DFT results

compound; symmetry; theory; remark; result
DyCd3; No. 63; r²SCAN; -; "elastic constant C11 71.6 GPa; elastic constant C12 58.2 GPa; elastic constant C13 52.9 GPa; elastic constant C22 100 GPa; elastic constant C23 32.4 GPa; elastic constant C33 125 GPa"
La3IrGa3Si2; P-62m; r²SCAN; -; "elastic constant C11 106 GPa; elastic constant C12 59.4 GPa; elastic constant C13 60.4 GPa; elastic constant C33 177 GPa; elastic constant C44 69.9 GPa"
NbTe2 (niobium ditelluride); No. 42; r²SCAN+rVV10; elastically unstable; "elastic constant C44 -7.6 GPa; elastic constant C55 36.3 GPa; elastic constant C66 22.9 GPa"
Ni2HfSn; No. 194; r²SCAN; -; "elastic constant C11 281 GPa; elastic constant C12 134 GPa; elastic constant C13 104 GPa; elastic constant C33 252 GPa; elastic constant C44 77.2 GPa"